Simulation summary

[r²SCAN] AlZn2V5 [I4/mmm]: D_calc = 6.341 g/cm3, nearest-neighbor distance averaged over all atoms = 2.544 Å, length of lattice vector a = 3.598 Å, lattice constant c = 16.69 Å, mean V-site bond distance (CN = 12) = 2.684 Å
[PET-OMat-S (machine-learned potential)] Co3FeB4 [Pm], -0.75% uniaxial strain along [010]: elastic strain energy = 0.390 meV atom⁻¹, longitudinal stress in uniaxial tension (+) or compression (−) = -2.148 GPa
[HSE06] ordered LuTe0.5S0.5 [R3m]: minimum optical phonon frequency ω_min at the Γ point (imaginary modes negative) = 100.1 cm^-1
[DD-PBE0] 36H-SiC [P3m1]: calculated energy band gap = 2.72 eV; vs measured: SiC (phase not stated): band gap 2.86 eV (298 K, one of two polymorphs)
[SCAN] rubidium(I) oxide (Rb2O) [I4_1/amd] (remark: doubtful: it includes the strain energy of another functional's geometry): E_form = -0.91 eV per atom; vs measured: Rb2O (Fm-3m): formation enthalpy -339 kJ/mol (298 K)
[HSE06] WMn3O8 [P2] (remark: not the ground state): calculated energy band gap = 0.00 eV
[HSE06] ordered Ge0.5Si0.5O2 [Cmmm], on the lattice of SnSiO4: calculated energy band gap = 2.96 eV
[r²SCAN] antiperovskite tetracobalt nitride: bulk modulus B0 = 231 GPa
[PBEsol] thallium cobalt trichloride (TlCoCl3) [P6_3/mmc], spins up-down-up-down: nearest-neighbor distance averaged over all atoms = 2.576 Å
[RPA@r2SCAN] InRhZrMg [F-43m]: E_form = -0.52 eV per atom
[r2SCAN+rVV10] Co2Pt2Ni3Al7 [P4/mmm]: V/N = 12.3 A^3/atom
[HSE06] L12 Ni3Fe [Pm-3m], +1.5% biaxial strain in the (111) plane: calculated energy band gap = 0.00 eV
[TM] PdPt7 [Fm-3m], +2.25% biaxial strain in the (001) plane: calculated energy band gap = 0.00 eV
[PBEsol+SOC] Pt4FePd3 [P4/mmm]: magnetization M = 0.47 μB/atom
[HSE06] RbCo3O6 [C2/m], -1% biaxial strain in the (010) plane (remark: doubtful: the run may have ended in a false, metastable or unconverged electronic or spin state): largest local spin magnetic moment μ_spin = 1.025 Bohr magnetons
[MACE-MPA-0+D3(BJ) (machine-learned potential)] Zr2Hf2Se7Te [Pm], -0.75% uniaxial strain along [100]: elastic strain energy = 0.431 meV atom⁻¹, longitudinal stress in uniaxial tension (+) or compression (−) = -0.747 GPa
[r²SCAN] MgCaRb2Sb2 [P-4m2], on the lattice of Rb2CaMgBi2: CBM effective mass = 0.18 mₑ
[N12] RhAuO2 [P6_3/mmc] (remark: without LO-TO splitting): maximum zone-center phonon frequency (no LO-TO splitting) = 624 cm^-1
[HSE06] Ni3CdAl2 [P4/mmm] (remark: doubtful: it includes the strain energy of another functional's geometry): E_form = -0.51 eV per atom
[SOGGA] Al4PdNiMn2 [Pmmm], +4.5% biaxial strain in the (001) plane: magnetization M = 0.56 μB/atom
[r²SCAN] GaNb4C2P [P-6m2], at 3 GPa: V/N = 13.9 A^3/atom
[r²SCAN] Pd3Te8 [R-3], +1.6% uniaxial strain along [0001]: V/N = 25.7 A^3/atom
[PBEsol] HfSiC2 [R3m], +2.25% uniaxial strain along [0001], other dimensions held: photon energy at which the absorption coefficient reaches 10 μm⁻¹ = 1.649 eV, R at 589 nm = 37.40 %, refractive index at a wavelength of 589 nm = 3.808, k at 589 nm = 1.102, refractive index at a wavelength of 193 nm = 2.188, k at 193 nm = 2.087
[HSE06] K2NiF4-type Ca2GeO4 [I4/mmm], +0.75% biaxial strain in the (001) plane: εzz (z normal to the (001) plane) = -0.518 %
[TASK] Al2Fe3Si [P-3m1] (remark: doubtful): magnetization M = 0.19 μB/atom
[DD-RSH-CAM] rock-salt potassium bromide: calculated energy band gap = 7.64 eV; vs measured: band gap 7.4 eV (rock salt, mostly low-temperature values)
[evGW@r2SCAN] La2RbNaO4 [P-6m2]: calculated minimum vertical band gap = 6.218 eV
[optPBE-vdW] ReTa4Te10 [Cm], -2% biaxial strain in the (001) plane: electronic density of states near the Fermi level (within about 0.4 eV) = 0.528 states/eV per atom
[RPA@r2SCAN] CuTiB [R3m]: E_form = -0.43 eV per atom
[LDA] lanthanum lutetium oxide (LaLuO3) [P3m1]: CBM effective mass = 1.09 mₑ
[HSE06] TiK2N2 [P-3m1], +2.4% biaxial strain in the (0001) plane: V/N = 19.3 A^3/atom
[rVV10] xenon(IV) fluoride (XeF4) [I4/m], +4.5% shear strain between [001] and [110]: elastic strain energy = 0.521 meV atom⁻¹, shearing stress (τ) = 0.240 GPa